DFT results

Within r2SCAN+U, TlBaPuCl6 in Cc, No. 9 is found to have an electrons per atom (filled shells, Tl 6s) of 2.0, a band centre from the valence band top (filled shells, Tl 6s) of -3.50 eV, an electrons per atom (filled shells, Tl 6p) of 0.7, an electrons per atom (filled shells, Ba 5p) of 6.0, a band centre from the valence band top (filled shells, Ba 5p) of -12.43 eV and an electrons per atom (filled shells, Pu 6d) of 1.8.

Y4RuAl in C2/c, No. 15 was studied in r2SCAN meta-GGA, where its electrons per atom (filled shells, Y 4d) equals 2.0, its band centre from the Fermi level (filled shells, Y 4d) equals -1.52 eV, its electrons per atom (filled shells, Ru 4d) equals 7.5, its band centre from the Fermi level (filled shells, Ru 4d) equals -2.12 eV, its electrons per atom (filled shells, Al 3p) equals 2.6 and its band centre from the Fermi level (filled shells, Al 3p) equals -1.45 eV.

AuScSnS3 in Pnma was studied in r2SCAN meta-GGA, where its electrons per atom (filled shells, Au 5d) equals 9.5, its band centre from the valence band top (filled shells, Au 5d) equals -4.33 eV, its electrons per atom (filled shells, Sc 3d) equals 1.6, its electrons per atom (filled shells, Sn 5s) equals 1.8, its band centre from the valence band top (filled shells, Sn 5s) equals -6.11 eV and its electrons per atom (filled shells, Sn 5p) equals 1.8.

NH4GdP4O12 in C2/c was studied in r2SCAN meta-GGA, where its electrons per atom (filled shells, Gd 4f) equals 7.0, its band centre from the valence band top (filled shells, Gd 4f) equals -2.01 eV, its electrons per atom (filled shells, P 3p) equals 1.1, its band centre from the valence band top (filled shells, P 3p) equals -5.71 eV, its electrons per atom (filled shells, O 2p) equals 5.0 and its band centre from the valence band top (filled shells, O 2p) equals -2.80 eV.

Within r2SCAN+rVV10, CsPuP2S7 in P2_1/c, No. 14 is found to have an electrons per atom (filled shells, Cs 5p) of 6.0, a band centre from the valence band top (filled shells, Cs 5p) of -8.29 eV, an electrons per atom (filled shells, Pu 6d) of 2.0, an electrons per atom (filled shells, Pu 5f) of 5.3, a band centre from the valence band top (filled shells, Pu 5f) of -0.65 eV and an electrons per atom (filled shells, P 3p) of 2.8.

ordered AgInSe0.5S1.5 in C2, No. 5 was studied in r2SCAN+rVV10, where its electrons per atom (filled shells, Ag 4d) equals 9.8, its band centre from the valence band top (filled shells, Ag 4d) equals -3.05 eV, its electrons per atom (filled shells, In 5s) equals 1.0, its band centre from the valence band top (filled shells, In 5s) equals -6.69 eV, its electrons per atom (filled shells, In 5p) equals 1.5 and its electrons per atom (filled shells, Se 4p) equals 4.7.

Within r2SCAN meta-GGA, Ti2WFe5B2 in P4/mbm, No. 127 is found to have an electrons per atom (filled shells, Ti 3d) of 2.8, a band centre from the Fermi level (filled shells, Ti 3d) of -2.48 eV, an electrons per atom (filled shells, W 5d) of 4.9, a band centre from the Fermi level (filled shells, W 5d) of -3.79 eV, an electrons per atom (filled shells, Fe 3d) of 6.9 and a band centre from the Fermi level (filled shells, Fe 3d) of -2.32 eV.

Within r2SCAN meta-GGA, Rb2NaReO4 in I-4 is found to have an electrons per atom (filled shells, Rb 4p) of 6.0, a band centre from the valence band top (filled shells, Rb 4p) of -11.31 eV, an electrons per atom (filled shells, Re 5d) of 4.4, a band centre from the valence band top (filled shells, Re 5d) of -4.68 eV, an electrons per atom (filled shells, O 2p) of 5.0 and a band centre from the valence band top (filled shells, O 2p) of -3.92 eV.

Within r2SCAN meta-GGA, Sc6Pd5In in Immm, No. 71 is found to have an electrons per atom (filled shells, Sc 3d) of 1.7, a band centre from the Fermi level (filled shells, Sc 3d) of -2.26 eV, an electrons per atom (filled shells, Pd 4d) of 9.3, a band centre from the Fermi level (filled shells, Pd 4d) of -3.60 eV, an electrons per atom (filled shells, In 5s) of 1.3 and a band centre from the Fermi level (filled shells, In 5s) of -6.12 eV.

Within r2SCAN meta-GGA, K2SnO2 in P2_12_12_1, No. 19 is found to have an electrons per atom (filled shells, O 2p) of 5.1 and a band centre from the valence band top (filled shells, O 2p) of -2.24 eV.

ScMnNiGe2 in I-4m2 was studied in r2SCAN meta-GGA, where its electrons per atom (filled shells, Sc 3d) equals 1.9, its band centre from the Fermi level (filled shells, Sc 3d) equals -2.19 eV, its electrons per atom (filled shells, Mn 3d) equals 5.7, its band centre from the Fermi level (filled shells, Mn 3d) equals -3.07 eV, its electrons per atom (filled shells, Ni 3d) equals 8.9 and its band centre from the Fermi level (filled shells, Ni 3d) equals -2.18 eV.

BaZrSb2 in R-3m, No. 166 was studied in r2SCAN+rVV10, where its electrons per atom (filled shells, Sb 5p) equals 4.2 and its band centre from the Fermi level (filled shells, Sb 5p) equals -2.15 eV.

Within r2SCAN+U, SrAgCrF6 in P2_1/c, No. 14 is found to have an electrons per atom (filled shells, Ag 4d) of 9.9, a band centre from the valence band top (filled shells, Ag 4d) of -0.69 eV, an electrons per atom (filled shells, Cr 3d) of 3.9, a band centre from the valence band top (filled shells, Cr 3d) of -2.41 eV, an electrons per atom (filled shells, F 2p) of 5.7 and a band centre from the valence band top (filled shells, F 2p) of -4.00 eV.

Within r2SCAN+U, Ba3U2PuO9 in C2/m is found to have an electrons per atom (filled shells, Pu 6d) of 1.3, a band centre from the valence band top (filled shells, Pu 6d) of -5.55 eV, an electrons per atom (filled shells, Pu 5f) of 5.3, a band centre from the valence band top (filled shells, Pu 5f) of -1.30 eV, an electrons per atom (filled shells, O 2p) of 4.8 and a band centre from the valence band top (filled shells, O 2p) of -5.03 eV.

Within r2SCAN meta-GGA, YNi2Ge2 in I4/mmm is found to have an electrons per atom (filled shells, Ge 4p) of 3.1 and a band centre from the Fermi level (filled shells, Ge 4p) of -3.62 eV.

NbZnGa2 in P4/mmm, No. 123 was studied in r2SCAN meta-GGA, where its electrons per atom (filled shells, Nb 4d) equals 4.8, its band centre from the Fermi level (filled shells, Nb 4d) equals -3.06 eV, its electrons per atom (filled shells, Zn 3d) equals 9.9, its band centre from the Fermi level (filled shells, Zn 3d) equals -8.34 eV, its electrons per atom (filled shells, Ga 4s) equals 1.1 and its band centre from the Fermi level (filled shells, Ga 4s) equals -7.77 eV.

C13H11N3O2S in P-1, No. 2 was studied in r2SCAN+rVV10, where its electrons per atom (filled shells, N 2p) equals 3.2, its band centre from the valence band top (filled shells, N 2p) equals -4.50 eV, its electrons per atom (filled shells, S 3p) equals 1.6 and its band centre from the valence band top (filled shells, S 3p) equals -7.65 eV.

Within r2SCAN meta-GGA, Gd2HfS5 in Pnma, No. 62 is found to have an electrons per atom (filled shells, Gd 5d) of 1.8, an electrons per atom (filled shells, Gd 4f) of 7.1, a band centre from the valence band top (filled shells, Gd 4f) of -4.78 eV, an electrons per atom (filled shells, Hf 5d) of 2.6, an electrons per atom (filled shells, S 3p) of 4.7 and a band centre from the valence band top (filled shells, S 3p) of -2.57 eV.

ScMgGa3 in Cmcm, No. 63 was studied in r2SCAN meta-GGA, where its electrons per atom (filled shells, Sc 3d) equals 2.0, its band centre from the Fermi level (filled shells, Sc 3d) equals -1.95 eV, its electrons per atom (filled shells, Ga 4s) equals 1.1, its band centre from the Fermi level (filled shells, Ga 4s) equals -7.19 eV, its electrons per atom (filled shells, Ga 4p) equals 2.5 and its band centre from the Fermi level (filled shells, Ga 4p) equals -3.56 eV.

Within r2SCAN+rVV10, Co5PtSe12 in C2/m, No. 12 is found to have an electrons per atom (filled shells, Co 3d) of 7.7, a band centre from the Fermi level (filled shells, Co 3d) of -1.67 eV, an electrons per atom (filled shells, Pt 5d) of 8.4, a band centre from the Fermi level (filled shells, Pt 5d) of -4.07 eV, an electrons per atom (filled shells, Se 4p) of 4.3 and a band centre from the Fermi level (filled shells, Se 4p) of -3.38 eV.

Ba2CoB6O12 in R-3 was studied in r2SCAN+U, where its electrons per atom (filled shells, O 2p) equals 5.0 and its band centre from the valence band top (filled shells, O 2p) equals -3.94 eV.

Within r2SCAN meta-GGA, ZrNF in R-3m is found to have an electrons per atom (filled shells, Zr 4d) of 1.9, a band centre from the valence band top (filled shells, Zr 4d) of -3.11 eV, an electrons per atom (filled shells, N 2p) of 4.1, a band centre from the valence band top (filled shells, N 2p) of -2.05 eV, an electrons per atom (filled shells, F 2p) of 5.6 and a band centre from the valence band top (filled shells, F 2p) of -5.34 eV.

LaMg2Al10 in Fmmm, No. 69 was studied in r2SCAN meta-GGA, where its electrons per atom (filled shells, La 5d) equals 2.4, its band centre from the Fermi level (filled shells, La 5d) equals -2.52 eV, its electrons per atom (filled shells, La 4f) equals 0.2, its band centre from the Fermi level (filled shells, La 4f) equals -1.03 eV, its electrons per atom (filled shells, Al 3p) equals 2.2 and its band centre from the Fermi level (filled shells, Al 3p) equals -3.84 eV.

CaTiV(PO4)3 in Cc, No. 9 was studied in r2SCAN+U, where its electrons per atom (filled shells, Ti 3d) equals 1.9, its band centre from the valence band top (filled shells, Ti 3d) equals -5.79 eV, its electrons per atom (filled shells, V 3d) equals 3.0, its band centre from the valence band top (filled shells, V 3d) equals -2.44 eV, its electrons per atom (filled shells, P 3p) equals 1.0 and its band centre from the valence band top (filled shells, P 3p) equals -6.96 eV.

Cs2GeCl6 in Fm-3m, No. 225 was studied in r2SCAN+rVV10, where its electrons per atom (filled shells, Cs 5p) equals 6.0, its band centre from the valence band top (filled shells, Cs 5p) equals -5.67 eV, its electrons per atom (filled shells, Ge 4s) equals 1.1, its band centre from the valence band top (filled shells, Ge 4s) equals -8.97 eV, its electrons per atom (filled shells, Ge 4p) equals 2.0 and its electrons per atom (filled shells, Cl 3p) equals 5.5.

Within r2SCAN meta-GGA, Ir11Zn6B5 in Pmm2, No. 25 is found to have an electrons per atom (filled shells, Ir 5d) of 8.1, a band centre from the Fermi level (filled shells, Ir 5d) of -3.38 eV, an electrons per atom (filled shells, Zn 3d) of 10, a band centre from the Fermi level (filled shells, Zn 3d) of -7.29 eV, an electrons per atom (filled shells, B 2p) of 2.6 and a band centre from the Fermi level (filled shells, B 2p) of -5.43 eV.

Nb2IrSi2 in C2/m was studied in r2SCAN meta-GGA, where its electrons per atom (filled shells, Nb 4d) equals 4.3, its band centre from the Fermi level (filled shells, Nb 4d) equals -2.69 eV, its electrons per atom (filled shells, Ir 5d) equals 8.1, its band centre from the Fermi level (filled shells, Ir 5d) equals -4.01 eV, its electrons per atom (filled shells, Si 3p) equals 2.8 and its band centre from the Fermi level (filled shells, Si 3p) equals -4.54 eV.

Within r2SCAN meta-GGA, LaPt3Si2 in C2/m, No. 12 is found to have an electrons per atom (filled shells, La 5d) of 2.1, a band centre from the Fermi level (filled shells, La 5d) of -3.13 eV, an electrons per atom (filled shells, La 4f) of 0.2, a band centre from the Fermi level (filled shells, La 4f) of -2.44 eV, an electrons per atom (filled shells, Pt 5d) of 9.0 and a band centre from the Fermi level (filled shells, Pt 5d) of -4.11 eV.

Within r2SCAN+rVV10, Cs2NaGdAt6 in Fm-3m, No. 225 is found to have an electrons per atom (filled shells, Cs 5p) of 6.0, a band centre from the valence band top (filled shells, Cs 5p) of -7.99 eV, an electrons per atom (filled shells, Gd 5d) of 1.9, a band centre from the valence band top (filled shells, Gd 5d) of -2.23 eV, an electrons per atom (filled shells, Gd 4f) of 7.1 and a band centre from the valence band top (filled shells, Gd 4f) of -4.83 eV.

Ba4Bi3MgO12 in Im-3m, No. 229 was studied in r2SCAN meta-GGA, where its electrons per atom (filled shells, O 2p) equals 5.1 and its band centre from the Fermi level (filled shells, O 2p) equals -3.25 eV.

C10H11Cl4GaN2 in Cmc2_1, No. 36 was studied in r2SCAN+rVV10, where its electrons per atom (filled shells, Ga 4p) equals 0.9, its band centre from the valence band top (filled shells, Ga 4p) equals -2.74 eV, its electrons per atom (filled shells, C 2p) equals 2.9, its band centre from the valence band top (filled shells, C 2p) equals -4.36 eV, its electrons per atom (filled shells, Cl 3p) equals 5.5 and its band centre from the valence band top (filled shells, Cl 3p) equals -1.55 eV.

LaCoNi in P-6m2, No. 187 was studied in r2SCAN meta-GGA, where its electrons per atom (filled shells, Ni 3d) equals 8.9 and its band centre from the Fermi level (filled shells, Ni 3d) equals -1.96 eV.